Simulation summary

With LDA, we obtain for SrPtGe₃ (I4mm) (remark: doubtful: it includes the strain energy of another functional's geometry) an E_form of -0.68 eV/atom.
With AM05, we obtain for AuCd₂AlTe₄ (I4̄2m) an E_form of -0.21 eV/atom.